| Crystal | Space group | System | Theory | Remark | Result |
|---|---|---|---|---|---|
| C | Fd-3m | aluminum–beryllium defect pair (AlC–BeC), charge +1, spin 1, about C3v symmetry, nucleus: C with 4 C at 1.53 to 1.54 Å, 2.42 Å from the atom with the most spin, mean of 6 alike | HSE06 hybrid DFT | - | isotropic ¹³C hyperfine coupling a 7.24 MHz; axial ¹³C hyperfine coupling b (A∥ = a + 2b) 2.42 MHz; net spin on the atom (in its Voronoi cell) 0.033 electrons; net s spin on the atom (in its PAW sphere) 0.003 electrons; net p spin on the atom (in its PAW sphere) 0.024 electrons |
| 4H-SiC | P6_3mc | silicon self-interstitial (Si(i)), 4H polytype, charge +1, spin 1/2, about C1 symmetry, nucleus: C with 4 Si at 1.82 to 1.89 Å, 3.71 Å from the atom with the most spin | DD-PBE0 on HSE06 geometries | this charge is never the stable one; probably depends on the cell's size; sensitive to the k-mesh | isotropic ¹³C hyperfine coupling a 42.4 MHz; axial ¹³C hyperfine coupling b (A∥ = a + 2b) 0.37 MHz; net spin on the atom (in its Voronoi cell) 0.011 electrons |